Crystal  Space group  System  Theory  Remark  Lowest optical-branch frequency at the BZ center (negative for an imaginary mode) [cm⁻¹]
Pt$_3$Cd  Pm$\bar{3}$m  (001) biaxial strain, ε = +1.6%  GAM  -  112.2
MgYFe4  F-43m  -  HSE12s  doubtful  -271.6